DFT results

Crystal & Space group & System & Functional & Average nearest-neighbor distance [angstrom] & d_min(Co–first shell) [angstrom] & Longest Co–neighbour distance in the first coordination sphere [angstrom] \\
\hline
Nb3Co2NiSi3 & #156 & +2% [0001] uniaxial strain, lateral dimensions fixed & r2SCAN meta-GGA & 2.406 & 2.372 & 3.006 \\